Computed values

Q: What does AFQMC on cohesion (against r2SCAN+rVV10) give for S (space group R-3)?
A: The correction by AFQMC to the cohesive energy is -0.04 eV per atom.

Q: What does AFQMC on cohesion (against r2SCAN+rVV10) give for SrMg2Bi2 (space group P-3m1)?
A: The correction by AFQMC to the cohesive energy is -0.13 eV per atom.